Calculated properties

YPd (Cmcm) | r2SCAN (remark: not checked against measurements) | squared Drude plasma energy (along a) 22.6 eV² | squared Drude plasma energy (along b) 13.1 eV² | squared Drude plasma energy (along c) 32.6 eV²
Pd3In intermetallic (Pm-3m) | r²SCAN+SOC (remark: not checked against measurements) | squared Drude plasma energy 27.2 eV²
CsCl-type PdSc | RPBE (remark: not checked against measurements) | squared Drude plasma energy 40.2 eV²
half-Heusler BiMgNi | r²SCAN+SOC (remark: not checked against measurements) | squared Drude plasma energy 25.7 eV²
strontium nickel germanide SrNi2Ge (P63/mmc) | r2SCAN (remark: not checked against measurements) | squared Drude plasma energy (along a) 42.0 eV² | squared Drude plasma energy (along c) 2.68 eV²
D022-Ga3Ti | RPBE (remark: not checked against measurements) | squared Drude plasma energy (along a) 21.4 eV² | squared Drude plasma energy (along c) 17.1 eV²
MoNi3 (Pmmn), with the a axis shorter than b | PBEsol (remark: not checked against measurements) | squared Drude plasma energy (along a) 7.60 eV² | squared Drude plasma energy (along b) 30.9 eV² | squared Drude plasma energy (along c) 5.54 eV²
AlB2-type scandium diboride | r2SCAN (remark: not checked against measurements) | squared Drude plasma energy (along a) 32.4 eV² | squared Drude plasma energy (along c) 28.3 eV²
B2 RuGa (Pm-3m) | r2SCAN (remark: not checked against measurements) | squared Drude plasma energy 57.9 eV²
L12 NbZn3 | r2SCAN (remark: not checked against measurements) | squared Drude plasma energy 21.2 eV²
δ-Al3Ni2 | PBEsol (remark: not checked against measurements) | squared Drude plasma energy (along a) 33.0 eV² | squared Drude plasma energy (along c) 20.5 eV²
hexagonal Laves phase Os2Sc | r2SCAN (remark: not checked against measurements) | squared Drude plasma energy (along a) 10.1 eV² | squared Drude plasma energy (along c) 30.6 eV²
LiAg2Al intermetallic (Fm-3m) | PBEsol (remark: not checked against measurements) | squared Drude plasma energy 70.9 eV²
beta-molybdenum monoboride (Cmcm) | r2SCAN (remark: not checked against measurements) | squared Drude plasma energy (along a) 37.6 eV² | squared Drude plasma energy (along b) 45.6 eV² | squared Drude plasma energy (along c) 58.6 eV²
hcp calcium | r2SCAN (remark: not checked against measurements) | squared Drude plasma energy (along a) 13.1 eV² | squared Drude plasma energy (along c) 18.4 eV²
yttrium cobalt silicide YCo2Si2 (I4/mmm) | RPBE (remark: not checked against measurements) | squared Drude plasma energy (along a) 11.0 eV² | squared Drude plasma energy (along c) 21.4 eV²
Ag2ScAl intermetallic (Fm-3m) | r2SCAN (remark: not checked against measurements) | squared Drude plasma energy 23.6 eV²
CaPd5 (P6/mmm) | r²SCAN+SOC (remark: not checked against measurements) | squared Drude plasma energy (along a) 20.0 eV² | squared Drude plasma energy (along c) 32.1 eV²
Li2AuGa intermetallic (F-43m) | PBEsol (remark: not checked against measurements) | squared Drude plasma energy 59.9 eV²
yttrium nickel germanide YNi2Ge2 (I4/mmm) | r²SCAN+SOC (remark: not checked against measurements) | squared Drude plasma energy (along a) 19.4 eV² | squared Drude plasma energy (along c) 31.5 eV²
HfRh3 (Pm-3m) | RPBE (remark: not checked against measurements) | squared Drude plasma energy 33.5 eV²
L12 Ir3Sc | r2SCAN (remark: not checked against measurements) | squared Drude plasma energy 41.6 eV²
strontium silver silicide SrAg2Si2 (I4/mmm) | PBEsol (remark: not checked against measurements) | squared Drude plasma energy (along a) 25.4 eV² | squared Drude plasma energy (along c) 35.3 eV²
L12 NbRu3 (Pm-3m) | RPBE (remark: not checked against measurements) | squared Drude plasma energy 59.3 eV²
LiRuIn2 (Fm-3m) | PBEsol (remark: not checked against measurements) | squared Drude plasma energy 36.2 eV²
CaCu5-type Cu5La (P6/mmm) | r2SCAN (remark: not checked against measurements) | squared Drude plasma energy (along a) 17.2 eV² | squared Drude plasma energy (along c) 45.1 eV²
hexagonal molybdenum phosphide | r2SCAN (remark: not checked against measurements) | squared Drude plasma energy (along a) 27.0 eV² | squared Drude plasma energy (along c) 37.1 eV²
D019 Ni3Sn | r2SCAN (remark: not checked against measurements) | squared Drude plasma energy (along a) 11.2 eV² | squared Drude plasma energy (along c) 27.1 eV²
LaPt intermetallic (Cmcm) | r2SCAN (remark: not checked against measurements) | squared Drude plasma energy (along a) 27.3 eV² | squared Drude plasma energy (along b) 21.0 eV² | squared Drude plasma energy (along c) 36.7 eV²
rock-salt yttrium monosulfide | r²SCAN+SOC (remark: not checked against measurements) | squared Drude plasma energy 47.4 eV²
LuRu intermetallic (Pm-3m) | RPBE (remark: not checked against measurements) | squared Drude plasma energy 47.2 eV²
Li2PdGa intermetallic (F-43m) | r2SCAN (remark: not checked against measurements) | squared Drude plasma energy 57.7 eV²